Simulation summary

[r²SCAN+rVV10] VHg₁₀Tl₃K₆S₂₀ in No. 5: theoretical density = 5.50 g/cm³, energy relative to the most stable decomposition products = 44 meV/atom, E_coh = 2.76 eV per atom
[r2SCAN] ZrYKO₄ in No. 113: theoretical density = 4.42 g/cm³, energy relative to the most stable decomposition products = 21 meV/atom, E_coh = 6.49 eV per atom
[r2SCAN] GaCoLu in No. 62: theoretical density = 9.85 g/cm³, energy relative to the most stable decomposition products = 10 meV/atom, E_coh = 4.43 eV per atom, total density of states (TDOS) at EF = 0.62 per eV per atom
[r²SCAN+U+rVV10] Ni₄Li₂O₅ in No. 164: theoretical density = 5.73 g/cm³, energy relative to the most stable decomposition products = 10 meV/atom
[r2SCAN] NaNb3N4 in P63/mmc: theoretical density = 6.56 g/cm³, E_coh = 6.00 eV per atom, total density of states (TDOS) at EF = 0.241 per eV per atom
[r2SCAN] Nb₃AsS₃ in No. 176: theoretical density = 5.26 g/cm³, energy relative to the most stable decomposition products = 55 meV/atom, E_coh = 5.56 eV per atom, total density of states (TDOS) at EF = 0.32 per eV per atom
[r2SCAN] Cu₃Ce₂Sr₁₀O₆N₆ in No. 12: theoretical density = 5.43 g/cm³, energy relative to the most stable decomposition products = 47 meV/atom, E_coh = 4.90 eV per atom, total density of states (TDOS) at EF = 0.31 per eV per atom
[r²SCAN+U] La2Mg36O39 in P-4m2: theoretical density = 3.84 g/cm³, energy relative to the most stable decomposition products = 38 meV/atom